Simulation summary

F_i at the tetragonal MoSi2(110)/N-terminated WC-type TaN(0001) coincidence-lattice interface (one impurity atom per 0.71 nm², near-coincidence match of 4:9 surface cells, in-plane rotation 0.1°, misfit accommodated by straining TaN 2.8% and 2.5%) was studied in r2SCAN (remark: not checked against measurements; an idealized interface, with no sites tried inside the TaN; the fracture surfaces are metastable; the host has moments that may be an artifact), where its E_seg^FS, interstitial solute from bulk MoSi2 to the MoSi2 fracture surface (negative = bound) equals -7.21 eV.